Co2N in Pnnm, (100) surface, 10.6 Å film
functional: PBEsol
mean distance to the nearest neighbour: 1.844 Å
distance between the film's outermost nuclei: 9.573 Å
shortest distance between two atoms: 1.774 Å

In5TaTi6 in Cmmm, (010) facet, 6.6-Å-thick slab
functional: vdW-DF2
remark: doubtful: it includes the strain energy of another functional's geometry
surface energy: 0.89 J/m2